Calculated properties

Ti2PH2 [#164]; PBEsol; ω_ln 31.3 meV; λ_ep⟨(ħω)²⟩ 722 meV²
Ti3AlH [#221]; PBEsol; ω_ln 22.6 meV; clean-limit London penetration depth 77 nm; superconducting coherence length in the clean limit 66 nm; relative spread of the superconducting gap Δ_k across the Fermi surface 31 %; λ_ep⟨(ħω)²⟩ 488 meV²
IrSi2 [#225]; PBEsol; ω_ln 13.2 meV; clean-limit London penetration depth 40 nm; superconducting coherence length in the clean limit 183 nm; relative spread of the superconducting gap Δ_k across the Fermi surface 20 %; λ_ep⟨(ħω)²⟩ 369 meV²
Nb3ReOs2 [P-3m1]; PBEsol; ω_ln 10.9 meV; clean-limit London penetration depth 58 nm; superconducting coherence length in the clean limit 12 nm; relative spread of the superconducting gap Δ_k across the Fermi surface 30 %; λ_ep⟨(ħω)²⟩ 308 meV²
CdIn3Sb4 [#215]; PBEsol; ω_ln 6.8 meV; λ_ep⟨(ħω)²⟩ 48 meV²
NbSiAs [P4/nmm]; PBEsol; ω_ln 19.9 meV; λ_ep⟨(ħω)²⟩ 105 meV²
Li2MgZn [#225]; PBEsol; ω_ln 13.7 meV; clean-limit London penetration depth 33 nm; superconducting coherence length in the clean limit 943 nm; λ_ep⟨(ħω)²⟩ 236 meV²
Ba2CuZn [#160]; PBEsol; ω_ln 6.6 meV; clean-limit London penetration depth 65 nm; superconducting coherence length in the clean limit 2658 nm; λ_ep⟨(ħω)²⟩ 36 meV²
ZrCd2Pb [P4/mmm]; PBEsol; ω_ln 11.9 meV; clean-limit London penetration depth 43 nm; superconducting coherence length in the clean limit 3708 nm; λ_ep⟨(ħω)²⟩ 75 meV²
PaGa3 [#221]; PBEsol; ω_ln 13.5 meV; λ_ep⟨(ħω)²⟩ 81 meV²
LiPtH2 [#123]; PBEsol; ω_ln 46.4 meV; clean-limit London penetration depth 31 nm; superconducting coherence length in the clean limit 240 nm; relative spread of the superconducting gap Δ_k across the Fermi surface 98 %; λ_ep⟨(ħω)²⟩ 3339 meV²
MoGaGe [Fdd2]; PBEsol; ω_ln 19.2 meV; clean-limit London penetration depth 66 nm; superconducting coherence length in the clean limit 2335 nm; λ_ep⟨(ħω)²⟩ 163 meV²
Ca2RhH6 [#225]; r²SCAN; ω_ln 60.5 meV; electron–phonon coupling constant times mean square phonon energy in r2SCAN 3105 meV²
HfZr2N3 [P-3m1]; PBEsol; ω_ln 30.4 meV; clean-limit London penetration depth 30 nm; superconducting coherence length in the clean limit 108 nm; relative spread of the superconducting gap Δ_k across the Fermi surface 42 %; λ_ep⟨(ħω)²⟩ 1111 meV²
CuSb3 [#166]; PBEsol; ω_ln 9.2 meV; clean-limit London penetration depth 31 nm; superconducting coherence length in the clean limit 227 nm; relative spread of the superconducting gap Δ_k across the Fermi surface 40 %; λ_ep⟨(ħω)²⟩ 91 meV²
La4PtZn [Pmn21]; PBEsol; ω_ln 6.0 meV; clean-limit London penetration depth 118 nm; superconducting coherence length in the clean limit 28 nm; relative spread of the superconducting gap Δ_k across the Fermi surface 12 %; λ_ep⟨(ħω)²⟩ 68 meV²
InPb [#141]; PBEsol; ω_ln 4.7 meV; clean-limit London penetration depth 36 nm; superconducting coherence length in the clean limit 159 nm; relative spread of the superconducting gap Δ_k across the Fermi surface 28 %; λ_ep⟨(ħω)²⟩ 47 meV²; clean-limit depairing current density 49 MA/cm²
LiGaAl [#65]; PBEsol; ω_ln 17.1 meV; clean-limit London penetration depth 32 nm; superconducting coherence length in the clean limit 684 nm; relative spread of the superconducting gap Δ_k across the Fermi surface 41 %; λ_ep⟨(ħω)²⟩ 264 meV²
La5ThIn2 [#139]; PBEsol; ω_ln 7.1 meV; clean-limit London penetration depth 84 nm; superconducting coherence length in the clean limit 14 nm; relative spread of the superconducting gap Δ_k across the Fermi surface 24 %; λ_ep⟨(ħω)²⟩ 99 meV²; clean-limit depairing current density 100 MA/cm²
SrSn5 [#71]; PBEsol; ω_ln 7.1 meV; clean-limit London penetration depth 43 nm; superconducting coherence length in the clean limit 308 nm; relative spread of the superconducting gap Δ_k across the Fermi surface 34 %; λ_ep⟨(ħω)²⟩ 65 meV²
NbBi4 [#124]; PBEsol; ω_ln 7.2 meV; clean-limit London penetration depth 70 nm; superconducting coherence length in the clean limit 566 nm; λ_ep⟨(ħω)²⟩ 58 meV²
ThAuGe [#156]; PBEsol; ω_ln 7.8 meV; clean-limit London penetration depth 78 nm; superconducting coherence length in the clean limit 94 nm; relative spread of the superconducting gap Δ_k across the Fermi surface 56 %; λ_ep⟨(ħω)²⟩ 71 meV²
SrPt3Ga2 [P6/mmm]; PBEsol; ω_ln 10.8 meV; λ_ep⟨(ħω)²⟩ 52 meV²
SrZn2 [#191]; PBEsol; ω_ln 8.8 meV; clean-limit London penetration depth 41 nm; superconducting coherence length in the clean limit 662 nm; relative spread of the superconducting gap Δ_k across the Fermi surface 49 %; λ_ep⟨(ħω)²⟩ 69 meV²